{"compound": "Zr at the Σ3 (112)[1-10] symmetric tilt grain boundary in fcc Al", "system": "substituting for Al 2.9 Å from the boundary plane, one solute atom per 0.78 nm²", "method": "DFT (r2SCAN)", "remark": "this method missed its lab check; may depend on the cell's size", "segregation energy from substitutional solution in bulk aluminum (negative when the solute is bound) [eV]": -0.14}